With r²SCAN, we obtain for ScRhGa₂(010) [Cmcm] (top layer Sc, then 2 Ga) a mean tensile surface stress (τ_11 + τ_22)/2 of 0.4 N/m.

With r2SCAN+rVV10, we obtain for the (10-10) surface of Nd2TeS2 [P-3m1] (ending in half a plane of Te over NdS) (remark: 4f levels left out) a computed surface bandgap E_g of 1.86 eV.

Calculations on a Th monovacancy in thorium nitride fluoride [R-3m] with r2SCAN with HSE06 band edges yield a number of unpaired electrons (q = +2) of 0.00, a number of unpaired electrons (q = +1) of 1, a number of unpaired electrons (q = 0) of 0.00 and a number of unpaired electrons (q = -4) of 0.00.

With r2SCAN with HSE06 band edges, we obtain for a Si monovacancy in ZnSiAsP [I2₁2₁2₁] (at the chemical potential limit most favorable to the defect) (remark: further charges may be stable) an E_f(q = +2, E_F = E_VBM) of 1.32 eV, an E_f(q = +1, E_F = E_VBM) of 1.65 eV, an E_f(q = 0, E_F = E_VBM) of 2.21 eV, an E_f(q = -1, E_F = E_VBM) of 3.92 eV, an E_f(q = -2, E_F = E_VBM) of 5.03 eV and an E_f(q = -3, E_F = E_VBM) of 6.53 eV.